Simulation summary

Crystal & Space group & Case & Functional & Remark & Formation energy [eV] \\
\hline
NaCl-type TlBr & - & neutral native thallium interstitial, Br-rich case, periodic cell with 32 atoms & DFT-PBE & doubtful & 3.38 \\
BaZnBO₃F & P-6 & neutral vacancy on the oxygen sublattice, 28-atom cell, μ_i = μ_i(pure element) & DFT-PBE & - & 5.22 \\
BaHg₂Si₂Se₇ & Pc & neutral native barium interstitial, 24-atom cell, μ_i = μ_i(pure element) & DFT-PBEsol & - & -2.88 \\
HfZr₂CN₂ & P3m1 & neutral vacancy on the nitrogen sublattice (next to 6 Zr), 24-atom cell, μ_i = μ_i(pure element) & DFT-PBEsol & - & 3.43 \\
ZrSn₃S₃Se₅ & Pm & neutral native selenium interstitial, 24-atom cell, μ_i = μ_i(pure element) & MACE-MPA-0+D3(BJ) (machine-learned potential) & - & 1.04 \\
SnGe₇ & Pmm2 & neutral hydrogen interstitial, Sn-rich case, periodic cell with 32 atoms & DFT (LDA) & doubtful: it includes the strain energy of another functional's geometry & 0.62 \\
Mo₄Te₃S₅ & P1 & neutral vacancy on the sulfur sublattice (site 5 of 5), 24-atom cell, μ_i = μ_i(pure element) & PET-MAD-S 1.6+D3(BJ) (machine-learned potential) & - & 3.18 \\
EuGe2-type SrGe₂ & - & neutral native strontium interstitial, Sr-rich case, periodic cell with 27 atoms & PET-OMat-S (machine-learned potential) & - & 3.11 \\
Na6AsPSe8 & P-4 & neutral Na vacancy (site 3 of 4), 32-atom cell, from the pure elements & DFT-r2SCAN & doubtful: it includes the strain energy of another functional's geometry & 2.90 \\
ReRuB4 & P-6m2 & neutral Ru vacancy, 24-atom cell, from the pure elements & PET-OMat-S (machine-learned potential) & - & 3.84 \\
Si₉C & R3m & neutral vacancy on the silicon sublattice (site 8 of 9), C-rich case, periodic cell with 40 atoms & DFT-r2SCAN & - & 3.41 \\
TiSnS₃Se & P3m1 & neutral vacancy on the selenium sublattice, 24-atom cell, μ_i = μ_i(pure element) & DFT (LDA) & - & 1.10 \\
Ba₄Mg₂In₂Si₃Ge & Fmm2 & neutral native magnesium interstitial, 24-atom cell, μ_i = μ_i(pure element) & DFT-PBEsol & - & 0.11 \\
Ta4NbC5 & R-3m & neutral Nb vacancy, 40-atom cell, from the pure elements & DFT-r2SCAN & doubtful: it includes the strain energy of another functional's geometry & 3.80 \\
Zr2TaC3 & P-3m1 & neutral Zr vacancy, 24-atom cell, from the pure elements & PET-MAD-S 1.6 (machine-learned potential) & - & 7.85 \\
CuAu-ordered Ga₂SbAs & P-4m2 & neutral gallium-on-antimony antisite, 32-atom cell, μ_i = μ_i(pure element) & DFT-PBE & - & 1.17 \\
FeSi₂ & P4/mmm & neutral nitrogen interstitial, 24-atom cell, μ_i = μ_i(pure element) & PET-OMat-S (machine-learned potential) & - & 1.30 \\
Li4SiO4 & P-1 & neutral O vacancy (site 3 of 4), 54-atom cell, from the pure elements & r2SCAN+D3(BJ) & doubtful: it includes the strain energy of another functional's geometry & 6.67 \\
LiNaAg₂O₂ & C2/c & neutral sodium-on-lithium antisite, 24-atom cell, μ_i = μ_i(pure element) & DFT-r2SCAN & doubtful: it includes the strain energy of another functional's geometry & 0.47 \\
InGaP₂ & Pmn2₁ & neutral gallium-on-phosphorus antisite (next to 3 Ga and 1 In), 32-atom supercell at -2.25% equibiaxial strain parallel to (001), pure elements as reservoirs & DFT (LDA) & doubtful: it includes the strain energy of another functional's geometry & 2.12 \\
HfZr₃CN₃ & Amm2 & neutral vacancy on the carbon sublattice, 32-atom cell, μ_i = μ_i(pure element) & DFT-PBE & doubtful: it includes the strain energy of another functional's geometry & 1.82 \\
LaIBr & P-6m2 & neutral vacancy on the iodine sublattice, 24-atom cell, μ_i = μ_i(pure element) & PET-OMat-S (machine-learned potential) & doubtful: it includes the strain energy of another functional's geometry & 3.01 \\
AlB₃N₂P₂ & Cm & neutral vacancy on the boron sublattice (site 1 of 3), 32-atom cell, μ_i = μ_i(pure element) & DFT (LDA) & doubtful: it includes the strain energy of another functional's geometry & 2.74 \\
hcp Cu & - & neutral native copper interstitial, 36-atom cell, μ_i = μ_i(pure element) & DFT-PBEsol & doubtful & 4.24 \\